## cyclo[CH(O)CH2CH2CHCHCH] adsorbed on Ru(0001)
r²SCAN+rVV10//rev-vdW-DF2 results
remark: the same calculation in rev-vdW-DF2 missed its lab check
formation energy referenced to gas-phase H2O, CH4 and H2: 4.76 eV